Computed values

compound; case; method; remark; result
OH-terminated SiO2(101) (α-cristobalite, single silanols, 4.9 OH nm⁻²); "etch step (*CH2)2(*O)SiF + H2O(g) → (*CH2)2SiF(OH) + *OH (H2O breaking the Si-O back bond; CH2 in place of two of the site's O neighbours), simulation cell of 1.63 nm²"; HSE06-D3(BJ)//r2SCAN+rVV10; not checked against measurements; "E_ads = E(surface + reactant) − E(surface) − E(reactant) -0.65 eV; E_rxn (product minus isolated reactants) 0.37 eV; reaction energy from separated reactants to product at the most favorable site found 0.32 eV"
Si(100)-(2×1) with one OH and one H on each dimer, all OH on the same side of the dimer row; etch step (*Si)2(*SiH)Si(OH) + HBr(g) → (*Si)2SiBr(OH) + *SiH2 (HBr breaking the Si-Si dimer bond), surface area of 1.18 nm² per cell; ωB97M-V//r2SCAN+rVV10 with a CCSD(T) cluster correction; "not checked against measurements; a proton is already shared or passed in the adsorbed state; the surface is metastable, as it has a lower form"; E_ads of the reactant prior to reaction (more negative = stronger binding) -0.38 eV
Ge(111), with one H on each top Ge atom; etch step (*Ge)GeH2F + HF(g) → *GeH + GeH2F2(g) (HF breaking the last Ge-Ge back bond), 1.25 nm² cell; HSE06-D3(BJ)//r2SCAN+rVV10 with a ωB97M-V cluster correction; not checked against measurements; "E_ads = E(surface + reactant) − E(surface) − E(reactant) -0.37 eV; reaction energy from separated reactants to separated products 0.00 eV; reaction energy ΔEr (free reactants to adsorbed products, desorption excluded) -0.16 eV; desorption energy E_des of the volatile product 0.15 eV"
β-Si3N4(0001) with 6.0 NH2 and 6.0 NH per nm²; "etch step (*N)SiF3 + H(g) → *N• + SiHF3(g) (H• breaking the last Si-N back bond, from the Si side; once the site has reacted with 2 HF), 1.50 nm² cell"; r2SCAN+rVV10; not checked against measurements; "E_ads = E(surface + reactant) − E(surface) − E(reactant) -0.14 eV; reaction energy from separated reactants to separated products 0.72 eV; reaction energy ΔEr (free reactants to adsorbed products, desorption excluded) 0.34 eV; desorption energy E_des of the volatile product 0.38 eV"
hydroxylated α-Al2O3(0001) (15.3 bridging OH nm⁻²); reaction O-H* + Al2Me6 → O-Al2Me5* + CH4 (first ligand exchange), in-plane supercell area of 1.37 nm²; r2SCAN+rVV10; "not checked against measurements; a bond of the adsorbed molecule has already changed; that state lies past the path's highest saddle"; E(pre-reaction complex) − E(surface) − E(gas-phase reactant) -1.31 eV